[DFT-HSE06] InAl₇N₈ (space group No. 8), Bi-for-Al substitution, an ordered alloy, on the 2a site with 4 N neighbours at a mean 1.91 Å, with the pure elements as reservoirs (remark: not checked against measurements): defect formation energy E^f for a mid-gap Fermi level = 6.93 eV, energetically most favorable charge state, Fermi level halfway between VBM and CBM = 0.00 e, formation energy at the VBM for charge state +2 = 3.08 eV, formation energy at the VBM for charge state +1 = 4.69 eV, formation energy at the VBM for charge state 0 = 6.93 eV, formation energy at the VBM for charge state -1 = 11.36 eV
[ωB97M-V//r2SCAN+rVV10] amorphous Al2O3 with 7.2 F per nm², reaction Al* + 3 F* + 3 Si(CH3)3(OCH3)(g) → Al vacancy + Al(OCH3)3(g) + 3 SiF(CH3)3(g) at a top Al atom (originally bonded to 2 O and 2 F), 1.11 nm² cell (remark: r2SCAN+rVV10 missed its lab check on which materials etch; one patch of a glass that a learned potential made; the surface is metastable, as it has a lower form): overall reaction energy per atom removed = 3.11 eV